TaFeSb (space group P6_3mc)
functional: PBEsol
V/N: 17 Å³/atom

Zr3ReAl3Si2 (space group P-62m), +1% uniaxial strain along [0001]
functional: r²SCAN
V/N: 17 Å³/atom

B2 SrTe, at a pressure of 2 GPa
functional: r²SCAN
V/N: 32 Å³/atom

Y2CoPtGa4Al8 (space group I4/mmm)
functional: PBEsol
V/N: 17 Å³/atom